Calculated properties

Within r²SCAN+rVV10//rev-vdW-DF2, the surface reaction CCHCH2CC(ads) + O(ads) → CCHCHCC(ads) + OH(ads) on Ru(0001) (remark: the same calculation in rev-vdW-DF2 missed its lab check) is found to have an E_act vs. separately adsorbed reactants of 1.75 eV.

Within optB88-vdW//rev-vdW-DF2, the reaction Ir(acac)2* + O* → Ir(CH3C(O)CC(CH3)O)(acac)* + OH* on Ir(211) (acac: acetylacetonate) (remark: the same calculation in rev-vdW-DF2 missed its lab check; the barrier may be too low, as DFT didn't follow the whole path; the barrier may be far too high, as the path may not begin at the reactant's lowest pose) is found to have an E_act vs. separately adsorbed reactants of 2.11 eV.

the reaction TiF* + H* → Ti* + HF* on Si/Ti-terminated C54-TiSi2(131) (axes a < b < c) was studied in rev-vdW-DF2 (remark: this method missed its lab check; only an estimate, as no saddle converged), where its E_act vs. separately adsorbed reactants equals 1.96 eV.

the surface reaction CH2(ads) + O(ads) → CH(ads) + OH(ads) on Mo(110) was studied in rev-vdW-DF2 (remark: this method missed its lab check), where its E_act vs. separately adsorbed reactants equals 1.12 eV.

Within RPBE//rev-vdW-DF2, the surface reaction RhCl(CO)2(ads) + O(ads) → RhCl(CO)(ads) + CO2(ads) on Rh(111) bearing 6.0 preadsorbed O per nm² (1.01 nm² cell) (remark: the layer rearranges into a higher form than its reference, and a lower one may exist; the barrier may be too low, as DFT didn't follow the whole path) is found to have an E_act vs. separately adsorbed reactants of 1.50 eV.

the conversion of Mo(NH2)(OH)* and H* to Mo(NH2)* and H2O* on the mixed Mo–N termination of β-Mo2N(001) was studied in RPBE//rev-vdW-DF2 (remark: the program warned about an electronic state; a much lower path may exist), where its E_act vs. separately adsorbed reactants equals 2.39 eV.

the surface reaction CH3C(ads) + O(ads) → CH2C(ads) + OH(ads) on Pt(111) was studied in rev-vdW-DF2 (remark: this method missed its lab check), where its E_act vs. separately adsorbed reactants equals 1.50 eV.

the elementary step Al(CH3)2Cl2* + Ti(CH3)Cl2* → Ti(CH3)2Cl2* + Al(CH3)Cl2* on the Al-terminated (110) surface of γ-TiAl was studied in rev-vdW-DF2 (remark: this method missed its lab check; only an estimate, as no saddle converged), where its E_act vs. separately adsorbed reactants equals 0.78 eV.

the reaction Ti(CH3CH(CH3)O)4(NH2)* + H* → Ti(CH3CH(CH3)O)3(NH2)* + CH3CH(CH3)OH* on N/Ti-terminated TiN(100) was studied in optB88-vdW//rev-vdW-DF2 (remark: the same calculation in rev-vdW-DF2 missed its lab check; the saddle is only one stage's, and another may be higher; the barrier may be too low, as DFT didn't follow the whole path; DFT didn't follow the whole path), where its E_act vs. separately adsorbed reactants equals 1.54 eV.

the reaction CCH2CH2CH(O)CHC* + O* → CCHCH2CH(O)CHC* + OH* on W(110) was studied in optB88-vdW//rev-vdW-DF2 (remark: the same calculation in rev-vdW-DF2 missed its lab check), where its E_act vs. separately adsorbed reactants equals 1.52 eV.

Within r²SCAN+rVV10//rev-vdW-DF2, the surface reaction H2O(ads) + I(ads) → HI(ads) + OH(ads) on Ni(111) (remark: the same calculation in rev-vdW-DF2 missed its lab check) is found to have an E_act vs. separately adsorbed reactants of 1.91 eV.

the reaction CuH* + H* → Cu* + H2* on Cu(111) was studied in rev-vdW-DF2 (remark: this method missed its lab check), where its E_act vs. separately adsorbed reactants equals 0.72 eV.

the reaction SiH4* + I* → SiH3* + HI* on Si-terminated ZrSi2(021) (axes c < a < b) was studied in optB88-vdW//rev-vdW-DF2 (remark: the same calculation in rev-vdW-DF2 missed its lab check), where its E_act vs. separately adsorbed reactants equals 1.66 eV.

Within optB88-vdW//rev-vdW-DF2, the step in which adsorbed Al(C2H5)3I and adsorbed TiI3 react to give adsorbed Al(C2H5)2I and adsorbed Ti(C2H5)I3 on Al-terminated Al3Ti(110) (remark: the same calculation in rev-vdW-DF2 missed its lab check; the barrier may be too low, as DFT didn't follow the whole path) is found to have an E_act vs. separately adsorbed reactants of 0.54 eV.

the reaction Si3H8* + Cl* → SiH3SiH2SiH2* + HCl* on Si-terminated TiSi(210) (axes b < c < a) was studied in optB88-vdW//rev-vdW-DF2 (remark: the same calculation in rev-vdW-DF2 missed its lab check; an adsorbate has partly split; a lower path, on which other bonds change too, may exist), where its E_act vs. separately adsorbed reactants equals 1.69 eV.

Within RPBE//rev-vdW-DF2, the step in which adsorbed AlH(CH3)2F and adsorbed RuF4 react to give adsorbed Ru(CH3)F4 and adsorbed AlH(CH3)F on Al-terminated RuAl(100) (remark: the barrier may be too low, as DFT didn't follow the whole path) is found to have an E_act vs. separately adsorbed reactants of 1.49 eV.

Within optB88-vdW//rev-vdW-DF2, the reaction between surface-bound H2O and one chlorine adatom that leaves HCl and OH adsorbed on the Si-terminated (10-11) face of hexagonal MoSi2 (remark: the same calculation in rev-vdW-DF2 missed its lab check) is found to have an E_act vs. separately adsorbed reactants of 0.44 eV.

the surface reaction IrH(PF3)4(ads) + H(ads) → Ir(PF3)4(ads) + H2(ads) on Al/Ir-terminated IrAl(110) was studied in rev-vdW-DF2 (remark: this method missed its lab check; only an estimate, as no saddle converged), where its E_act vs. separately adsorbed reactants equals 2.16 eV.

the surface reaction NH3(ads) + O(ads) → NH2(ads) + OH(ads) on Al/Rh-terminated RhAl(110) was studied in RPBE//rev-vdW-DF2, where its E_act vs. separately adsorbed reactants equals 0.87 eV.

the step in which adsorbed MoO2Cl2 and adsorbed SiI3 react to give adsorbed MoO2Cl and adsorbed SiClI3 on Si-terminated Mo3Si(110) was studied in r²SCAN+rVV10//rev-vdW-DF2 (remark: the same calculation in rev-vdW-DF2 missed its lab check; close to its periodic image, so may depend on the cell's size; further bonds break past the saddle), where its E_act vs. separately adsorbed reactants equals 0.91 eV.

Within r²SCAN+rVV10//rev-vdW-DF2, the step in which adsorbed TaBr5 and adsorbed AlCl2 react to give adsorbed TaBr4 and adsorbed AlBrCl2 on Al-terminated Al3Ta(110) (remark: the same calculation in rev-vdW-DF2 missed its lab check; further bonds break past the saddle) is found to have an E_act vs. separately adsorbed reactants of 0.12 eV.

F* + SiH4* → HF* + SiH3* on Si-terminated TaSi2(10-12) was studied in optB88-vdW//rev-vdW-DF2 (remark: the same calculation in rev-vdW-DF2 missed its lab check; the surface itself rearranges; the barrier may be far too high, as the path may not begin at the reactant's lowest pose), where its E_act vs. separately adsorbed reactants equals 1.64 eV.

Br* + Si3H8* → HBr* + SiH3SiH2SiH2* on Si-terminated NbSi2(10-12) was studied in optB88-vdW//rev-vdW-DF2 (remark: the same calculation in rev-vdW-DF2 missed its lab check; only an estimate, as no saddle converged), where its E_act vs. separately adsorbed reactants equals 1.57 eV.

the reaction ScCl3* + Al* → ScCl2* + AlCl* on Al/Sc-terminated Al3Sc(111) precovered with 16.4 Al per nm² (1.16 nm² cell) was studied in optB88-vdW//rev-vdW-DF2 (remark: the same calculation in rev-vdW-DF2 missed its lab check on clean surfaces' barriers; the surface itself rearranges; the layer rearranges into a lower form than its reference; an adsorbed state may be short-lived), where its E_act vs. separately adsorbed reactants equals 0.70 eV.

the reaction Ni(dmap)2* + H* → Ni(dmap)* + Hdmap* on Al/Ni-terminated NiAl(110) (Hdmap: 1-dimethylamino-2-propanol, dmap: 1-dimethylamino-2-propoxide) was studied in RPBE//rev-vdW-DF2 (remark: a lower path, on which other bonds change too, may exist; only an estimate, as no saddle converged), where its E_act vs. separately adsorbed reactants equals 0.54 eV.